Simulation summary

formula	symmetry	system	theory	remark	result
Pd₇Sn₃	C2/m, monoclinic	+2% biaxial strain in the (001) plane	DFT-PBEsol	-	volume 16.4 Å³ per atom
CoNiSi	Pnma	at 5 GPa	DFT (r2SCAN)	-	theoretical band gap 0.00 eV
Ag2ZnSnS3Te	Cm	-	DFT-PBEsol	-	volume 24.1 Å³ per atom
Mn₄PtPd₂Ni₃	P4mm, tetragonal	-	DFT-PBEsol	without LO-TO splitting	highest zone-center phonon frequency 255 cm⁻¹
MnRuCoGa	R3m	-	PBEsol+DMFT	-	largest lasting moment of a d shell in the paramagnet 3.062 μB; largest instantaneous moment of a d shell 3.334 μB
PS₂	P3̄m1, trigonal	-	HSE06+D3(BJ)	-	density of states within about 0.2 eV of the Fermi level 0.250 states/eV per atom; mean Fermi velocity 8.389 10⁵ m/s
Ti₃VSe₃Te₅	P3m1, trigonal	-	hybrid DFT (HSE06)	-	density of states within about 0.4 eV of the Fermi level 0.149 states/eV per atom; spin polarisation near the Fermi level 21.06 %; largest spin moment on one atom 1.582 μB
ordered In₀.₈Al₀.₂P₀.₂As₀.₈	Cm, monoclinic	-1% biaxial strain in the (001) plane	hybrid DFT (HSE06)	-	theoretical band gap 0.99 eV
Zr₂In₂C	R3̄m, rhombohedral	-	AM05	-	theoretical band gap 0.00 eV
WTiSi₂C₄	P3m1, trigonal	P3m1 order with 20% unlike pairs	MS-B86bl	doubtful: the average over energy may be far from the value at the Fermi level itself, and can even change the other way	density of states within about 0.4 eV of the Fermi level 0.271 states/eV per atom
Ba2SnTeS6	Pmn21	-	DFT (r2SCAN)	-	hole mass (harmonic mean over directions) 0.947 m_e
Rb2ZnF2I2	I4/mmm	-	OFR2	-	theoretical band gap 2.84 eV
Sb8Se9	R-3m	+1% biaxial strain in the (0001) plane	rev-vdW-DF2	-	energy relative to the unstrained cell 1.339 meV/atom; mean in-plane stress, positive in tension 0.803 GPa
Ag2ZnAlTe4	Fmm2	-	hybrid DFT (HSE06)	-	theoretical band gap 0.00 eV
rutile tungsten dioxide	-	-	DFT (r2SCAN)	-	density of states within about 0.2 eV of the Fermi level 0.240 states/eV per atom; shear modulus (Hill average) 160.6 GPa; Young's modulus (Hill average) 412.2 GPa; elastic constant C11 465.2 GPa; elastic constant C12 350.4 GPa; elastic constant C13 172.3 GPa
ordered MgGa₀.₅Al₁.₅O₄	R3m, rhombohedral	-2.4% biaxial strain in the (10-10) plane	evGW0@r²SCAN	-	theoretical band gap 7.18 eV
MnCo2Ni9	P4/mmm	-	HSE03	-	theoretical band gap 0.00 eV
RuNi₂Pt₂Pd	P4/mmm, tetragonal	-	hybrid DFT (HSE06)	doubtful: it includes the strain energy of another functional's geometry	formation energy -0.13 eV per atom
ordered MgS₀.₅Se₀.₅	I4̄2d, tetragonal	-	vdW-DF2	-	shear modulus (Hill average) 20.26 GPa; Young's modulus (Hill average) 53.31 GPa; elastic constant C11 63.68 GPa; elastic constant C12 40.48 GPa; elastic constant C13 40.57 GPa
BaAgBr₆	C2/m, monoclinic	-	hybrid DFT (HSE06)	-	theoretical band gap 0.00 eV
C₂H₆Br₅SeTa	Cmc2₁, orthorhombic	-	rVV10	-	hole mass (harmonic mean over directions) 2.067 m_e
CoAuIn	Imma, orthorhombic	-	DFT-PBEsol	-	theoretical band gap 0.00 eV
Zn5CdGeO8	Immm	-	MACE-MPA-0 (machine-learned potential)	-	volume 11.3 Å³ per atom
Mo₂RhNi₅	Amm2, orthorhombic	-	hybrid DFT (HSE06)	-	density of states within about 0.2 eV of the Fermi level 0.380 states/eV per atom
ordered Mg₀.₂₅Cd₀.₇₅O	P4̄m2, tetragonal	-	mTASK	-	theoretical smallest direct gap 1.575 eV
ordered Cd₀.₂₅Hg₀.₇₅S	R3m, rhombohedral	+2.4% uniaxial strain along [1-100]	DFT (r2SCAN)	-	lattice constant a 4.255 Å; lattice constant c 40.76 Å; density 6.692 g/cm³; mean distance to the nearest neighbour 2.565 Å; shortest distance from Hg to its first shell of neighbours 2.570 Å; longest distance from Hg to its first shell of neighbours 2.580 Å
Y₃InN₂	P6₃/mmc, hexagonal	-	PET-OMat-S (machine-learned potential)	-	formation energy -1.35 eV per atom
Zr₂TaMn₃	P4/mmm, tetragonal	-0.8% uniaxial strain along [001]	DFT-PBEsol	doubtful	net magnetic moment 0.00 μB per atom
ZrNiSi3	P2/m	-	hybrid DFT (HSE06)	-	theoretical band gap 0.00 eV
Lu₂BiO₂	I4/mmm, tetragonal	at 2.5 GPa	OFR2	-	density of states within about 0.2 eV of the Fermi level 0.110 states/eV per atom
CaBSbO₅	P3₁21, trigonal	-	AM05	doubtful: it includes the strain energy of another functional's geometry	formation energy -2.01 eV per atom
Co₂PdFe₂	C2/m, monoclinic	-	PET-OMat-S (machine-learned potential)	-	shear modulus (Hill average) 62.84 GPa; Young's modulus (Hill average) 168.4 GPa; Poisson's ratio (Hill average) 0.340; longitudinal speed of sound in a polycrystal 5.345 km/s; transverse speed of sound in a polycrystal 2.633 km/s; elastic Debye temperature 381.2 K